Computed values

At the HSE06+D3(BJ)//r2SCAN+rVV10 level, a 2-atom In cluster on bare GaN(10-10) (lowest form found, unreacted with the surface) (remark: the same calculation in r2SCAN+rVV10 missed its lab check; the program warned about an electronic state) shows a binding energy per atom against isolated adatoms (positive if bound) of 0.07 eV and an energy to detach one atom as an isolated adatom of 0.15 eV.

According to rev-vdW-DF2, 6-atom rhodium cluster on an unsupported MoS2 monolayer with one out of 16 upper-layer S atoms missing (most stable structure located, not reacted with the substrate) (remark: the same calculation in r2SCAN+rVV10 missed its lab check; each separated part has a vacancy of its own; rests on an intact structure that is metastable against reacting with the surface; the program warned about an electronic state) has a binding energy per atom against isolated adatoms (positive if bound) of -0.53 eV, an energy to detach one atom as an isolated adatom of -0.38 eV, an energy to split into adsorbed clusters of 4 and 2 atoms of -0.21 eV and an energy to split into adsorbed clusters of 3 and 3 atoms of -1.01 eV.

According to r2SCAN+rVV10, a cluster of 5 Ru atoms on TiN(111) where the next N layer is replaced in full by O (most stable structure located, not reacted with the substrate) (remark: this method missed its lab check; an idealized termination) has a binding energy per atom against isolated adatoms (positive if bound) of 0.94 eV, an energy to detach one atom as an isolated adatom of 1.81 eV, an energy per atom relative to the bulk metal of 2.84 eV and a binding energy per atom against free atoms (positive if bound) of 3.83 eV.

According to PBEsol, Cu(111)-supported Sn2 cluster (most stable structure located, not reacted with the substrate) (remark: the same calculation in r2SCAN+rVV10 missed its lab check) has a binding energy per atom against isolated adatoms (positive if bound) of 0.19 eV and an energy to detach one atom as an isolated adatom of 0.37 eV.

At the r2SCAN+rVV10 level, a 4-atom cobalt nucleus on the clean monoclinic HfO2(-111) surface (most stable structure located, not reacted with the substrate) (remark: this method missed its lab check; rests on an intact structure that is metastable against reacting with the surface) shows a binding energy per atom against isolated adatoms (positive if bound) of 0.99 eV and an energy to detach one atom as an isolated adatom of 1.24 eV.

According to PBEsol, Pd_2/h-BN monolayer (most stable structure located, not reacted with the substrate) (remark: the same calculation in r2SCAN+rVV10 missed its lab check) has a binding energy per atom against isolated adatoms (positive if bound) of 0.27 eV, an energy to detach one atom as an isolated adatom of 0.54 eV, an energy per atom relative to the bulk metal of 2.82 eV and a binding energy per atom against free atoms (positive if bound) of 1.63 eV.

At the r2SCAN+rVV10 level, a 2-atom Ir cluster on Si(100)-(2×1):Cl with one Cl on each dimer atom (lowest energy found, reactions with the surface allowed) (remark: this method missed its lab check; an atom lies within the surface; may include a change of the surface itself; includes the cost of raising sunken adatoms to the surface; it reacts with the surface, and a lower structure may well be missing) shows a binding energy per atom against isolated adatoms (positive if bound) of 0.35 eV.

At the r2SCAN+rVV10 level, W(110)-supported Au4 cluster (most stable structure located, not reacted with the substrate) (remark: this method missed its lab check; a larger cell may hold a lower, longer shape) shows a binding energy per atom against isolated adatoms (positive if bound) of 0.04 eV, an energy to detach one atom as an isolated adatom of 0.09 eV, an energy per atom relative to the bulk metal of -0.43 eV, a binding energy per atom against free atoms (positive if bound) of 4.25 eV and an energy to split into adsorbed clusters of 2 and 2 atoms of 0.07 eV.